1. otherwise H-terminated Si(001)-(2×1) with nonrebonded SB steps, reaction PH3(g) → PH2* + H* (dissociative adsorption) at two neighbouring atoms of a step's edge (bare Si and bare Si), 4.73 nm² supercell: r²SCAN+rVV10 P-Si bond length of the newly formed bond in the product 2.28 Å, H-Si bond length of the newly formed bond in the product 1.50 Å
2. C5H6(ad) → C5H5(ad) + H(ad) on the (111) facet of Mo: RPBE//rev-vdW-DF2 intrinsic activation energy of the surface step, from the adsorbed reactant 0.53 eV, TS energy vs. gas-phase reactant -0.47 eV
3. Si0.5Ge0.5(100)-(2×1), one H on each dimer atom, with 0.8 H nm⁻² subsequently substituted by Cl, 1.23 nm² supercell: HSE06//r²SCAN+rVV10 (remark: one random arrangement of the alloy; r2SCAN+rVV10 missed its lab check on level shifts) change in vacuum level on surface modification, aligned to the potential in the slab interior 0.20 eV
4. Al vacancy on Al-terminated L12 Al3Sc(210), unreconstructed surface, lowest-energy termination: RPBE (remark: not checked against measurements; its lowest form is 2 × Al vacancy plus Al adatom; a lower form of the defect may exist; uses lower magnetic states in which it wasn't relaxed; this ideal face wouldn't be stable in equilibrium) effective formation energy with chemical potentials set by the stoichiometric bulk crystal at 300 °C 0.00 eV